First-principles data

vacancy-compensated Er-doped HfO2 in the antipolar Pbca structure, 6.25% Er on cation sites, 1.56% V_O on O sites, clamped to the polar phase's (001) plane at -2% biaxial strain, in its own lowest orientation, one quasi-random Hf30Er2O63 cell / r2SCAN+rVV10 / Bader charge of Er (average) 2.22 e / Bader charge of Hf (average) 2.72 e / Bader charge of O (average) -1.37 e